At the DFT-r2SCAN level, interstitial F at the coincidence interface of tetragonal WSi2(110) with Ti-terminated TiN(111) (one solute atom per 0.71 nm², matched at 4:9 surface cells, rotated by 0.2°, TiN strained by 1.2% and 0.4%) (remark: not checked against measurements; an idealized interface, with no sites tried inside the TiN; the conductor would break within itself first) shows an E$_{FS}$^seg, bulk WSi$_2$ interstitial site to WSi$_2$ fracture surface (negative if bound) of -7.11 eV. At the DFT-r2SCAN level, the interfacial C interstitial in the coincidence cell of tetragonal WSi$_2$(110) on Ta-terminated WC-type TaN(0001) (one solute atom per 0.71 nm², matched at 4:9 surface cells, rotated by 0.2°, TaN strained by 3.1% and 2.3%) (remark: not checked against measurements; an idealized interface, with no sites tried inside the TaN; the host has moments that may be an artifact; the conductor would break within itself first) shows an E$_{FS}$^seg, bulk WSi$_2$ interstitial site to WSi$_2$ fracture surface (negative if bound) of -4.75 eV.